Calculated properties

Hf1 Sc2 Zn6 (space group P6/mmm), neutral Sc on the Zn site, simulation box of 27 atoms by r2SCAN+SOC -> DOS near E_F (about ±0.4 eV) 0.554 states/eV per atom
Cu2 La1 Mg6 (space group P4/mmm), Ca replacing Mg (site 2 of 3), substituted fraction x = 1/24 by HSE -> DOS near E_F (about ±0.4 eV) 0.463 states/eV per atom
Ni3 Ti4 (space group R3̄), Mn replacing Ti (site 1 of 3), substituted fraction x = 1/16 by GGA-PBEsol -> DOS near E_F (about ±0.4 eV) 1.209 states/eV per atom
Ag1 Al3 Cu3 (space group R3m), Sn replacing Al (next to 3 Ag and 9 Al), 16.7% Sn doping by r²SCAN -> DOS near E_F (about ±0.4 eV) 0.302 states/eV per atom
Ba1 Ga4 Zn3 (space group P4/mmm), neutral Ba vacancy, simulation box of 32 atoms by r2SCAN+SOC -> DOS near E_F (about ±0.4 eV) 0.387 states/eV per atom
ZrRhAs (space group Pnma), Cu substituting for Rh, 12.5% Cu by v2-sregTM -> DOS near E_F (about ±0.4 eV) 0.401 states/eV per atom
Ni3AgIn2 (space group P-6m2), Si substituting for In (6-fold site), 1 in 12 by GGA-PBEsol -> DOS near E_F (about ±0.4 eV) 0.712 states/eV per atom
Ag1 Ga9 In2 (space group P4/mmm), neutral Ga vacancy (site 2 of 4), simulation box of 24 atoms by r2SCAN-L -> DOS near E_F (about ±0.4 eV) 0.402 states/eV per atom
Hf1 O1 Zr2 (space group Pnna) by HISS -> DOS near E_F (about ±0.4 eV) 0.334 states/eV per atom
Sn1 Te1 (space group Pnma) by DFT-LDA -> DOS near E_F (about ±0.4 eV) 0.098 states/eV per atom
Co2 Fe2 Mn1 Ni7 (space group P4/mmm), Ru replacing Fe, substituted fraction x = 1/8 by r²SCAN -> DOS near E_F (about ±0.4 eV) 0.611 states/eV per atom, spin polarization around the Fermi energy -47.49 %, net spin magnetic moment per cell 71.01 Bohr magnetons, maximum local spin moment 3.644 Bohr magnetons
N1 Ta1 W1 (space group P3m1), neutral N interstitial, simulation box of 27 atoms by MGGAC -> DOS near E_F (about ±0.4 eV) 0.562 states/eV per atom